Within HSE, a fluorine-on-oxygen substitution complexed with an yttrium-on-hafnium substitution in ordered Hf₀.₅Zr₀.₅O₂ (space group Pc) (polar orthorhombic phase, Hf and Zr in alternate (001) planes, charge +1, spin 1/2, on the O site with 2 Hf and 1 Zr at a mean 2.11 Å, about C1 symmetry, nucleus: Y with 1 F at 2.20 Å and 6 O at 2.20 to 2.35 Å, part of the defect, 2.35 Å from the atom with the most spin) (remark: a lower, rearranged state exists; the isotropic part lacks core polarization) is found to have an isotropic ⁸⁹Y hyperfine coupling a of 1.30 MHz and an axial ⁸⁹Y hyperfine coupling b (A∥ = a + 2b) of -0.59 MHz.
Within HSE, an yttrium-on-hafnium substitution complexed with hydrogen in an interstitial position in monoclinic HfO₂ (space group P2₁/c) (charge -1, spin 1/2, about C1 symmetry, nucleus: Y with 7 O at 2.15 to 2.35 Å and 1 H at 2.73 Å, part of the defect, 4.23 Å from the atom with the most spin) (remark: hardly checked against measurements for such a metal; this charge is never the stable one; the isotropic part lacks core polarization) is found to have an isotropic ⁸⁹Y hyperfine coupling a of 0.00 MHz and an axial ⁸⁹Y hyperfine coupling b (A∥ = a + 2b) of -0.03 MHz.
Within HSE, an yttrium-on-aluminum substitution complexed with the oxygen vacancy in α-Al₂O₃ (charge -1, spin 1/2, about C1 symmetry, nucleus: Y with 7 O at 2.12 to 2.99 Å, part of the defect and with the most spin) (remark: hardly checked against measurements for such a metal; the orbital term is left out, and may be large; the isotropic part lacks core polarization) is found to have an isotropic ⁸⁹Y hyperfine coupling a of -9.34 MHz and an axial ⁸⁹Y hyperfine coupling b (A∥ = a + 2b) of -8.48 MHz.
A copper-on-yttrium substitution in cubic Y₂O₃ (space group Ia-3) (charge -1, spin 1/2, on the Y site with 6 O at a mean 2.28 Å, about C1 symmetry, nucleus: Y with 6 O at 2.24 to 2.33 Å, 3.57 Å from the atom with the most spin) was studied in PBEsol on HSE06 geometries (remark: hardly checked against measurements for such a metal; the isotropic part lacks core polarization), where its isotropic ⁸⁹Y hyperfine coupling a equals -1.64 MHz and its axial ⁸⁹Y hyperfine coupling b (A∥ = a + 2b) equals -0.33 MHz.
A fluorine-on-oxygen substitution complexed with an yttrium-on-titanium substitution in anatase (TiO₂) (charge +1, spin 1/2, about C2v symmetry, nucleus: Y with 5 O at 2.14 to 2.33 Å and 1 F at 2.22 Å, part of the defect, 2.33 Å from the atom with the most spin) was studied in HSE (remark: a lower, rearranged state exists; the isotropic part lacks core polarization), where its isotropic ⁸⁹Y hyperfine coupling a equals 5.13 MHz and its axial ⁸⁹Y hyperfine coupling b (A∥ = a + 2b) equals -0.46 MHz.
Ge on Zr's site next to Y on Zr's site in monoclinic ZrO2 (space group P21/c) (charge 0, spin 1/2, about C1 symmetry, nucleus: Y with 7 O at 2.16 to 2.59 Å, part of the defect, 4.55 Å from the atom with the most spin) was studied in PBEsol on HSE06 geometries (remark: a lower, rearranged state exists; the isotropic part lacks core polarization), where its isotropic ⁸⁹Y hyperfine coupling a equals -5.59 MHz and its axial ⁸⁹Y hyperfine coupling b (A∥ = a + 2b) equals -1.55 MHz.
An yttrium-on-aluminum substitution complexed with the nitrogen vacancy in w-AlN (charge -1, spin 1, about Cs symmetry, nucleus: Y with 4 N at 2.20 to 2.89 Å, part of the defect and with the most spin) was studied in PBEsol on HSE06 geometries (remark: hardly checked against measurements for such a metal; the ground state is unsure; the orbital term is left out, and may be large; the isotropic part lacks core polarization), where its isotropic ⁸⁹Y hyperfine coupling a equals -6.78 MHz and its axial ⁸⁹Y hyperfine coupling b (A∥ = a + 2b) equals -3.45 MHz.